Hg2TiTe4 (I-4); r2SCAN+rVV10 (remark: without LO-TO splitting); highest-frequency Γ mode without LO–TO splitting: 283 cm^-1
Na5Co2Al3O10 (C2/m); r2SCAN+rVV10 (remark: without LO-TO splitting); highest-frequency Γ mode without LO–TO splitting: 736 cm^-1
BeGeO3 (Cc); r²SCAN (remark: without LO-TO splitting); highest-frequency Γ mode without LO–TO splitting: 1013 cm^-1
Sn2SeBr2 (P2_1/m); r2SCAN+rVV10 (remark: without LO-TO splitting); highest-frequency Γ mode without LO–TO splitting: 179 cm^-1